{"compound": "β-Si3N4(0001) with 6.0 F and 6.0 NH per nm²", "system": "surface F atom (bonded to Hf of the adsorbate; accepting 2 H bonds from N; 0.7 Å above the adsorbate-free surface's top heavy atom) beside reacted HfCp2Me2 (split into C11H13FHf (with F from the slab, with no bond to the surface) and CH3 (on Si)), coverage 0.67 per nm²", "method": "r2SCAN on r2SCAN+rVV10 geometries", "remark": "other products may be lower", "Bader charge of F (ground state) [e]": -0.73, "Bader charge of F (with the core hole, counting its charge) [e]": 0.01}
{"compound": "pristine monoclinic HfO₂(-111)", "system": "F atom (in F4Ta; bonded to Ta, and to Hf of the surface; F-Ta 2.00 Å, F-surface Hf 2.20 Å) of reacted TaF5 (split into F4Ta (on Hf and O) and F (on Hf)), coverage 0.76 per nm²", "method": "r2SCAN on r2SCAN+rVV10 geometries", "remark": "other products may be lower", "Bader charge of F (ground state) [e]": -0.71, "Bader charge of F (with the core hole, counting its charge) [e]": 0.01, "adsorbate's gain of Bader electrons with the core hole (which overstates the charge transfer)": 0.28}
{"compound": "wurtzite gallium(III) nitride", "space_group": "P6₃mc", "system": "Al_Ga–F_N, charge 0, atom: F with 1 Al at 1.75 Å and 1 Ga at 2.00 Å, part of the defect", "method": "r2SCAN", "Bader charge of F (ground state) [e]": -0.92}
{"compound": "hydroxylated monoclinic ZrO2(-111), with 4.5 bridging OH per nm²", "system": "F atom (bonded to C; one of 2 alike) of intact adsorbed CHF3, coverage 0.75 per nm²", "method": "r2SCAN on r2SCAN+rVV10 geometries", "Bader charge of F (ground state) [e]": -0.66, "Bader charge of F (with the core hole, counting its charge) [e]": 0.09, "adsorbate's gain of Bader electrons with the core hole (which overstates the charge transfer)": 0.08, "range of the initial-state F 1s shifts over the like atoms (highest less lowest) [eV]": 0.05}
{"compound": "2H-molybdenum(IV) sulfide", "system": "F_S–Se_S, 2H polytype, at the measured lattice, charge +1, atom: F with 3 Mo at 2.21 Å and 1 S at 2.80 Å, part of the defect", "method": "r2SCAN", "Bader charge of F (ground state) [e]": -0.71}
{"compound": "clean hexagonal La₂O₃(0001)", "system": "F atom (bonded to Mo, and to La of the surface) of intact adsorbed MoF6, coverage 0.83 per nm²", "method": "r2SCAN on r2SCAN+rVV10 geometries", "remark": "partly dissociated, with a bond stretched by over 18%; at best metastable, as a reacted form is lower; a bond of the surface opens", "Bader charge of F (ground state) [e]": -0.62}
{"compound": "hydroxylated (001) surface of anatase TiO₂ with 4.7 terminal OH groups per nm²", "system": "F atom (bonded to Mo; F-Mo 1.84 Å; one of 2 alike) of intact adsorbed MoF6, coverage 0.78 per nm²", "method": "r2SCAN on r2SCAN+rVV10 geometries", "remark": "the real surface's full reconstruction is left out; at best metastable, as a reacted form is lower", "Bader charge of F (ground state) [e]": -0.53, "range of the initial-state F 1s shifts over the like atoms (highest less lowest) [eV]": 0.11}
{"compound": "Si₀.₅Ge₀.₅(100) slab with one Si-bound OH and one Ge-bound H per dimer, alternating between the two sides of the row", "system": "F atom (in F5W; bonded to W; accepting an H bond from O; one of 5 alike) of the adsorbed product of the step O-H* + WF6 → O-WF5* + HF, coverage 0.82 per nm²", "method": "r2SCAN on r2SCAN+rVV10 geometries", "remark": "one random arrangement of the alloy; the product may have lower forms", "Bader charge of F (ground state) [e]": -0.66, "range of the initial-state F 1s shifts over the like atoms (highest less lowest) [eV]": 0.52}
{"compound": "(0001)-oriented AlN with three-quarters of a monolayer of fluorine atoms, referenced to the topmost aluminum layer", "system": "surface F atom (bonded to Al; 0.1 Å below the adsorbate-free surface's top heavy atom; one of 2 alike) beside intact adsorbed HF, coverage 1.00 per nm²", "method": "r2SCAN on r2SCAN+rVV10 geometries", "remark": "the slab has an unscreened polarization field; partly dissociated, with a bond stretched by over 18%; a bond of the surface opens", "Bader charge of F (ground state) [e]": -0.85, "Bader charge of F (with the core hole, counting its charge) [e]": -0.01, "range of the initial-state F 1s shifts over the like atoms (highest less lowest) [eV]": 0.22}
{"compound": "(010)-oriented β-Ga₂O₃ with a hydroxylated surface (terminal OH: 5.8 × 10¹⁴ cm⁻², bridging OH: 5.8 × 10¹⁴ cm⁻²)", "system": "F atom (bonded to Mo; F-Mo 1.86 Å) of intact adsorbed MoF6, coverage 0.73 per nm²", "method": "r2SCAN on r2SCAN+rVV10 geometries", "remark": "at best metastable, as a reacted form is lower; a bond of the surface opens; less sure, as electrons probably drifted into a level that the hole pulls down", "Bader charge of F (with the core hole, counting its charge) [e]": 0.05, "adsorbate's gain of Bader electrons with the core hole (which overstates the charge transfer)": 0.42}
{"compound": "nickel monoaluminide (NiAl)", "space_group": "Pm-3m", "system": "off-center F_Ni defect, CsCl type structure, 108-site supercell", "method": "r2SCAN", "Bader charge of F [e]": -1.01, "shortest F-Al distance [Å]": 1.92, "displacement of F off the lattice site [Å]": 0.74, "coordination number of F": 2, "relaxation volume [Å³]": 3.1, "lowest principal value of the elastic dipole tensor [eV]": 1.2}
{"compound": "NiSi(010) (clean surface, Pnma indexing, b = shortest axis)", "system": "F atom (bonded to Si of the surface; one of 2 alike) of reacted SF4 (split into F2S (on Ni) and 2 × F (on Si)), coverage 0.89 per nm²", "method": "r2SCAN on r2SCAN+rVV10 geometries", "remark": "the thin slab distorts; the surface is metastable, as it has a lower form; other products may be lower", "Bader charge of F (ground state) [e]": -0.86, "Bader charge of F (with the core hole, counting its charge) [e]": -0.07, "adsorbate's gain of Bader electrons with the core hole (which overstates the charge transfer)": 0.30, "range of the initial-state F 1s shifts over the like atoms (highest less lowest) [eV]": 0.13}